Calculated properties

According to LDA, O_i[0] in Hf6CN5 in P2/m (supercell size: 24 atoms, reference: pure elements) (remark: doubtful: it includes the strain energy of another functional's geometry) has a defect formation energy of -1.17 eV.

At the PET-MAD-S 1.6 (machine-learned potential) level, Al2Ga2NPAs2 in C2 shows a transverse acoustic velocity v_T in polycrystalline form of 3.564 km/s and a θ_D^el of 444.7 K.